Calculated properties

Crystal & Space group & Theory & net spin moment [Bohr magnetons per atom] \\
\hline
EuCl2 (europous chloride) & Fm-3m, No. 225 & r2SCAN+rVV10 & 2.33 \\
NaNiFeF6 & R3 & DFT (PBE) & 0.33 \\
Cu2HfGa intermetallic & Fm-3m, No. 225 & r2SCAN meta-GGA & 0.00 \\
manganese iron oxide (MnFeO2) & I-42d, No. 122 & r2SCAN+U & 0.25 \\